## Hf2Ta2C3 in C2/m, interstitial S
DFT (r2SCAN) results
change of the cell's net moment with one S atom added: 0.00 μB

## N2 V3 in No. 167, S interstitial
DFT (r2SCAN) results
change of the cell's net moment with one S atom added: 1.25 μB

## C6 Nb1 Zr5 in No. 12, S interstitial
DFT (r2SCAN) results
change of the cell's net moment with one S atom added: 0.00 μB

## Mg1 N5 Zr4 in No. 87, S interstitial
DFT (r2SCAN) results
change of the cell's net moment with one S atom added: 0.00 μB

## N4 Ta2 Y1 in No. 63, S interstitial
DFT (r2SCAN) results
change of the cell's net moment with one S atom added: 0.00 μB

## N3 Sc2 Zr1 in No. 71, S interstitial
DFT (r2SCAN) results
change of the cell's net moment with one S atom added: 0.00 μB

## Zr3Al3C5 in P63/mmc, interstitial S
DFT (r2SCAN) results
change of the cell's net moment with one S atom added: 0.00 μB